Simulation summary

The reaction Mo(C6H6)2 → C12H11Mo* + H* (by C-H scission) on Cu native-oxide surrogate, Cu2O(100) with 5.6 bridging OH per square nanometer (simulation cell cross-section 1.43 nm²) was studied in r²SCAN+rVV10 (remark: not checked against measurements; a structure isn't fully relaxed), where its reaction energy to the adsorbed products relative to the separated reactants (annealed surface) equals -1.10 eV.